{"formula": "SiHCl₂/TaSi₂(101̄2) (Si termination, CH₃O precoverage 7.9 nm⁻²)", "case": "1.53 nm² cell", "xc": "rev-vdW-DF2", "remark": "the surface itself rearranges; the layer rearranges into a lower form than its reference; the layer has a lower arrangement that the search missed; the search may have missed a lower arrangement of the layer; may include a further rebuilding of the surface", "d_min(Si–Ta), adsorbate Si to surface Ta [Å]": 2.62, "shortest Si(adsorbate)–Si(surface) bond length [Å]": 2.69, "d_min(H–Ta), adsorbate H to surface Ta [Å]": 1.83, "Cl–Si bond distance in the adsorbate [Å]": 2.18, "Si–H bond distance in the adsorbate [Å]": 1.79}